We ran GGA-PBEsol on N in an interstitial site of the Σ3 (111)[1-10] symmetrical tilt boundary in CsCl-structured IrAl (areal solute density 1/0.62 nm⁻²) (remark: not checked against measurements) and found that its E_seg,min (bulk interstitial reference in IrAl, negative = bound) is -2.12 eV.